When a (110)-oriented film of intermetallic La5ScZn4 (around 8 angstroms thick, outermost zinc swapped out for copper) is calculated with vdW-DF-C09, the density of states within about 0.2 eV of the Fermi level is 1.177 states/eV per atom.
We ran r2SCAN meta-GGA on the intermetallic MgTaIrZn (110) surface (space group #216) (17.7 Å thick film) and found that its work function is 4.4 eV.
When substitutional germanium on the aluminum site in intermetallic FeGa4Al (space group #140) (1 of 4 replaced) is calculated with HSE06 hybrid DFT (remark: doubtful), the substitution energy is 0.6 eV.
We ran WC on tungsten ruthenium silicide (WRu5Si4) (space group #123) (remark: doubtful) and found that its density of states within about 0.4 eV of the Fermi level is 0.296 states/eV per atom.